Computed values

silanol-terminated α-quartz SiO2(0001) slab (geminal SiOH: 9.7 nm⁻²), surface O atom (bonded to H and Si, and to Ta of the adsorbate; donating an H bond to O; 0.2 Å above the adsorbate-free surface's top heavy atom) beside intact adsorbed TaCl5, θ = 0.70 nm⁻² by PBEsol ΔSCF on r2SCAN+rVV10 geometries (remark: its lab check passed, but had no case like this) → core-level O 1s binding energy (from the vacuum level of the adsorbate-free surface, calibrated to one measured line) 538.97 eV, core-level O 1s binding-energy shift (relative to the substrate's own line) 0.99 eV
hydroxylated monoclinic HfO2(001) surface (7.6 bridging OH/nm²), surface O atom (bonded to H and 2 Hf, and to Mo of the adsorbate; 0.2 Å above the adsorbate-free surface's top heavy atom) beside the adsorbed product of the step O-H* + MoO2Cl2 → O-MoO2Cl* + HCl, θ = 0.95 nm⁻² by PBEsol ΔSCF on r2SCAN+rVV10 geometries (remark: its lab check passed, but had no case like this; the product may have lower forms) → core-level O 1s binding energy (from the vacuum level of the adsorbate-free surface, calibrated to one measured line) 537.30 eV, core-level O 1s binding-energy shift (relative to the substrate's own line) 1.90 eV
surface-hydroxylated (0001) α-Al2O3 (areal density of bridging OH = 15.3 nm⁻²), surface O atom (bonded to H and 2 Al; accepting an H bond from O; level with the surface's top heavy atom; one of 21 alike) by HSE06 ΔSCF on r2SCAN+rVV10 geometries → core-level O 1s binding energy (from the vacuum level, calibrated to one measured line) 535.82 eV, core-level O 1s binding-energy shift (relative to the substrate's own line) 1.66 eV